Calculated properties

a collision-limit estimate on CCSD(T)//PBE0-D3(BJ) predicts that the gas-phase reaction YCp2(SiH3) → YCp2 + SiH3 (remark: not checked against measurements; the program warned about an electronic state) has a log10 of an upper bound on the high-pressure rate constant in s⁻¹ (200 °C) of -13.2, a log10 of an upper bound on the high-pressure rate constant in s⁻¹ (300 °C) of -7.9 and a log10 of an upper bound on the high-pressure rate constant in s⁻¹ (400 °C) of -4.1.

PBEsol gives Ruddlesden-Popper Ba2SnO4 (stress-free, space group I4/mmm, the ideal Ruddlesden-Popper cell's axes a ≤ b) (remark: the same calculation in PBEsol on the r2SCAN+rVV10 structure missed its lab check) an optical permittivity along a of 4.35, an optical permittivity along b of 4.35 and an optical permittivity along c of 4.50.

ωB97X-D3(BJ) gives the reactant complex of the gas-phase protolysis Rh(acac)(cod) + CH3OH → Rh(CH3O)(cod) + Hacac (singlet; Hacac: acetylacetone (enol), acac: acetylacetonate, cod: 1,5-cyclooctadiene) a H-O distance (bond that the reaction forms) of 1.95 Å and a H-O Mayer bond order (bond that the reaction forms) of 0.04.

r2SCAN + T-matrix and Boltzmann transport gives Be on the Zn site (Be_{Zn}) in wurtzite OZn [P63mc] (1 × 10²⁰ neutral defects per cubic centimeter) (remark: this method missed its lab check; the longest shear waves are probably too slow) a mean phonon-defect scattering rate from the force-constant change alone (0.5 THz) of 0.039 ns⁻¹ and a mean phonon-defect scattering rate from the force-constant change alone (1 THz) of 0.41 ns⁻¹.

TASK on r2SCAN geometries gives the I2-type BSF on (0001) in AlN [P63mc] (stretched by 3% perpendicular to the plane, with the work term for that constant stress included, periodic images 51 Å apart) (remark: not checked against measurements) a calculated band gap narrowing of 0.522 eV, a valence band edge relative to the perfect crystal's of 0.144 eV and a conduction band edge relative to the perfect crystal's of -0.378 eV.

B3LYP-D4/C-PCM gives the intermediate in the aqueous oxidation of the Ge-Si bond of Ge(SiH3)(OH)2-SiH3 (a cluster model of SiGe) by HO2⁻ (6 further explicit waters, etchant at 1 mol/L, multistep oxidation; at this point: with the bond whole) a Ge-Si distance (bond to the leaving group) of 2.445 Å.

PBE0-D4//rev-vdW-DF2 gives solid Zr(C8H8F3)2Cl2 (C8H8F3 has SMILES FC(F)(F)CC[c-]1cccc1) (C2/c phase, molecular solid, 2 formula units in each primitive cell) (remark: the same calculation in rev-vdW-DF2 missed its lab check on differences between like compounds) a static sublimation energy (no vibrations) of 135.7 kJ/mol, a sublimation enthalpy at 298 K (estimated as the static energy minus 2RT) of 130.7 kJ/mol and a D4 dispersion part of the static sublimation energy of 114.5 kJ/mol.

r2SCAN on r2SCAN+rVV10 geometries gives the reaction Si-O + H2O → Si-OH + H-O of one molecule with one Si-O bond in MgSiO3 in non-crystalline form (arithmetic mean across 3 typical bonds) (remark: barely checked against measurements; a learned potential made the glass; probably about 0.2 eV too low, to judge by coupled cluster on molecules; the search is unsure in glasses with a metal; at some sites the attacked bond doesn't fully break; includes the molecule's move from another atom, where it may react more easily) an activation barrier (from the molecule's lowest state beside the bond) of 1.96 eV.

rev-vdW-DF2 gives the reaction NH3* + Br* → NH2* + HBr* on Mo/N-terminated β-Mo2N(001) (remark: this method missed its lab check; the program warned about an electronic state) an activation barrier from the separately adsorbed reactants of 2.01 eV.

r2SCAN-D4//ωB97X-D3(BJ) predicts that the gas-phase ion-pair formation e⁻ + SnH2I → SnH2⁺ (as loosely held pieces) + I⁻ + e⁻ (remark: not checked against measurements) has a thermochemical threshold energy at 0 K of 6.73 eV.

r2SCAN ΔSCF on r2SCAN+rVV10 geometries predicts that a Cl atom (bonded to Mo, and to Ti of the surface; Cl-Mo 2.61 Å, Cl-surface Ti 2.39 Å) of intact adsorbed MoOCl4 on TiN(111), with a full layer of O in the places of the next N, and H on one O in three (coverage 1.08 per nm²) (remark: its lab check passed, but had no case like this; an idealized termination; a bond of the surface opens) has a core-level Cl 2p3/2 binding energy (from the Fermi level, calibrated to one measured line) of 198.52 eV.

r²SCAN gives an O atom (bonded to 1 Ga and 3 Zn; to 1 In, 1 Ga and 2 Zn without the defect; 1.94 Å from the defect) at an O vacancy holding two H (charge +2; as one H on metal and a hydroxyl; the missing O was bonded to 1 In and 3 Zn; nearest metals Zn at 1.7 Å, Zn at 2.2 Å, Zn at 2.2 Å, In at 2.5 Å and Zn at 3.0 Å) in In-Ga-Zn oxide (amorphous, 2:1:3 metal atomic ratio) (remark: not checked against measurements; a learned potential made the glass; without the cell's charged background, about 0.2 eV higher per unit of positive charge; with the core hole its sign may differ) an initial-state O 1s binding-energy shift (relative to its element's mean in the defect-free film) of 0.43 eV and an initial-state O 1s binding-energy shift (relative to the same atom without the defect) of -0.28 eV.

r2SCAN-D4//PBE0-D3(BJ) gives the gas-phase reaction Al(CH3CH(CH2)CH3)2(Me-amd) → Al(CH3CH(CH2)CH3)(Me-amd)(CH3) + CH3CHCH2 (Me-amd: N,N'-dimethylacetamidinate) (remark: the same calculation in ωB97M-V missed its lab check on main-group barriers) an activation enthalpy at 298 K (one step) of 199.3 kJ/mol.

B2GP-PLYP-D3(BJ)//ωB97X-D3(BJ) predicts that CF2SH⁻ formation by electron attachment to gas-phase CF3SH with loss of a neutral fluorine atom (parent molecule: trifluoromethanethiol) (remark: not checked against measurements) has a thermochemical threshold energy at 0 K of 3.65 eV.

transition-state theory on r2SCAN+rVV10 predicts that methoxo(methyl)bis(methylcyclopentadienyl)hafnium adsorbed on a full inhibitor layer of acetic acid (bound by AcOH → C2H3O2* + ½ H2; 7.6 per nm²), less one molecule per cell, on pristine Ru(0001) (lateral cell area 1.57 nm², under 10 Pa of gas) (remark: not checked against measurements; with estimated vibrations) has a log10 of the equilibrium fractional coverage by the intact molecule, ignoring reactions (250 °C) of -9.8.

r²SCAN predicts that a Ga atom (neighbours O at 1.85, 1.85, 1.89 and 1.89 Å; nearest metal Ga at 2.98 Å; 2.15 Å from the defect) at an O vacancy (charge +2; the missing O was bonded to 1 In and 2 Ga; nearest metals Ga at 1.7 Å, Ga at 2.1 Å, In at 2.8 Å, Zn at 3.0 Å and Ga at 3.4 Å) in In-Ga-Zn oxide (amorphous, 1:4:1 metal atomic ratio) (remark: such values missed their lab check; a learned potential made the glass; the sign means little, as η is near 1) has a quadrupole coupling C_Q of ⁷¹Ga of 22.3 MHz and a field-gradient asymmetry η of 0.93.

r2SCAN+rVV10 predicts that the reaction H2 → H* + H* on bare RuO2(110) slab (A = 1.18 nm² per cell) (remark: not checked against measurements; r2SCAN+rVV10's magnetism here may be an artefact) has a reaction energy (from the separated reactants to the adsorbed products) of -1.10 eV.

r2SCAN+rVV10 predicts that the reaction O-ZrCl3* + H2O → O-ZrCl2(OH)* + HCl (co-reactant's ligand exchange; following O-H* + ZrCl4 → O-ZrCl3* + HCl; the grafted Zr is bonded to one O and one OH of the surface) on α-cristobalite SiO2(101) with 4.9 single silanols per nm² (1.63 nm² cell) (remark: this method missed its lab check on barriers) has an activation barrier (from the adsorbed state) of 1.02 eV, a transition-state energy (relative to the separated reactants) of 0.00 eV, a reverse barrier (from the adsorbed products) of 0.01 eV and an overall barrier (largest rise from any state to a later one, desorption included) of 1.32 eV.

RPBE ΔSCF on r2SCAN+rVV10 geometries predicts that a surface Rh atom (bonded to H and 9 Rh; level with the adsorbate-free surface's top heavy atom; one of 4 alike) beside reacted H2S (split into S (on Rh) and 2 × H (on Rh)) on bare Rh(111) surface (at a coverage of 1.01/nm²) (remark: other products may be lower) has a core-level Rh 3d5/2 binding energy (from the Fermi level, calibrated to one measured line) of 306.81 eV and a core-level Rh 3d5/2 binding-energy shift (relative to the substrate's own line) of -0.41 eV.

ωB97M-V//ωB97X-D3(BJ) predicts that the gas-phase F-loss channel [C2F3Br]⁺ → [CF2CBr]⁺ + F (parent molecule: bromotrifluoroethylene) (remark: not checked against measurements; a ground state's spin is unsure) has a dissociation energy at 0 K of 4.80 eV.

r²SCAN gives Mg on the Hf site (Mg_{Hf}) in monoclinic HfO2 [P21/c] (N↑ − N↓ equivalent to 0 μB at q = 0 and 1 μB at q = -1) (remark: one charge is never the lowest (negative U); one vibration describes it poorly; such barriers missed their lab check, and real ones can be far lower) a classical capture barrier from the configuration-coordinate curves (electron capture at charge 0) of 0.00 eV.

r2SCAN+rVV10 gives a freestanding Hf0.5Zr0.5O2 membrane with (100) faces and 6 cation layers, derived from the monoclinic P21/c polymorph (3 H2O adsorbed on each side of the slab per 27 Å² cell, alternating Hf and Zr cation planes) (remark: not checked against measurements) a change from the bulk in the spacing between cation layers 1 and 2 (counted from the surface, mean of both faces) of -0.2 %, a change from the bulk in the spacing between cation layers 2 and 3 (counted from the surface, mean of both faces) of -0.1 % and a change from the bulk in the spacing between cation layers 3 and 4 (counted from the surface, mean of both faces) of 0.0 %.

PBEsol at r2SCAN's lattice predicts that the N-Si pair (N_{O}–Si_{Ga}) in GaInO4Zn [P2/m] (Ga and Zn ordered in rows, charge 0, C1 symmetry, local vibrational mode: the highest of 4, shared by the defect's N and Si) (remark: its lab check passed, but had no case like this) has a harmonic wavenumber of 886 cm-1.

HSE06 gives In on Ti's site in rutile TiO2 [P42/mnm] (remark: a lower state may be missing; a further charge may be stable; not checked against measurements) a lowest stable charge of -1 e.